Computed values

At the r²SCAN level, migration of the Hf interstitial in α-quartz germanium oxide (P3121) (path: the lowest for long-range travel along one line, charge +4) (remark: a rival form or path lies close; not checked against measurements) shows a lowest eigenvalue of the saddle-point elastic dipole tensor relative to the orientation-averaged ground state (positive for lattice expansion) of -4.3 eV, a middle eigenvalue of ΔP = P_saddle − ⟨P_ground state⟩, with ⟨ ⟩ the average over orientations (positive for lattice expansion) of -1.1 eV and a maximum eigenvalue of the elastic dipole difference P_saddle − ⟨Pgs⟩, with ⟨ ⟩ the average over orientations (positive = expansive) of 7.3 eV.
According to PBEsol, diffusion of the In_Be-V_Be complex in wurtzite beryllia (P63mc) (path: the lowest for long-range travel within one plane, charge -1) (remark: a rival form or path lies close; not checked against measurements) has a lowest eigenvalue of the saddle-point elastic dipole tensor relative to the orientation-averaged ground state (positive for lattice expansion) of -2.8 eV, a middle eigenvalue of ΔP = P_saddle − ⟨P_ground state⟩, with ⟨ ⟩ the average over orientations (positive for lattice expansion) of 1.8 eV and a maximum eigenvalue of the elastic dipole difference P_saddle − ⟨Pgs⟩, with ⟨ ⟩ the average over orientations (positive = expansive) of 12.0 eV.